[PET-OMat-S (machine-learned potential)] NbTa2Mo6 (P-31m, #162): lowest ω_opt(Γ) (< 0 if imaginary) = 113.1 1/cm
[DFT (r2SCAN)] Ir2NiCuAl4 (Cmmm, #65): atomic volume = 13 Å³/atom
[hybrid DFT (HSE06)] AgHg2BS4 (I-4, #82): atomic volume = 21 Å³/atom
[rev-vdW-DF2] Nb3W5 (I-4m2, #119): N(E) within ~0.2 eV of EF = 0.460 states/eV per atom
[DFT-PBEsol] Rb2InBiI6 (R-3, #148), -3.6% biaxial strain in the (11-20) plane, other dimensions held: strain energy per atom = 8.409 meV/atom, mean in-plane stress σ∥ (positive = tensile) = -0.969 GPa
[PET-OMAD-S (machine-learned potential)] Ni2Si3 (P63/mmc, #194) (remark: without LO-TO splitting): highest Γ-point phonon frequency = 387 1/cm
[PET-MAD-S 1.6+D3(BJ) (machine-learned potential)] CuBS2 (I-42d), +3% uniaxial strain along [001]: atomic volume = 14 Å³/atom
[PET-OMat-S (machine-learned potential)] In3Al3P5Bi (Cm, #8): lowest ω_opt(Γ) (< 0 if imaginary) = 36.12 1/cm
[evGW0@r²SCAN] Ga2BP3 (P3m1, #156), -1.2% uniaxial strain along [0001]: calculated band gap Eg = 1.8 eV
[LAK] Zr3Se2 (I4/mmm, #139): calculated band gap Eg = 0.0 eV
[r²SCAN+SOC] Nb4MoC2N3 (P-6m2, #187): formation enthalpy = -0.9 eV atom⁻¹
[r²SCAN+SOC] La3YIn4S12 (Pm): formation enthalpy = -1.6 eV atom⁻¹